Simulation summary

Within r2SCAN, Al2Pt3 in #139 is found to have a hyperbolic bandwidth of 0.00 eV and an absorptive part ε2 of the interband dielectric function averaged from 800 to 2500 nm of 17.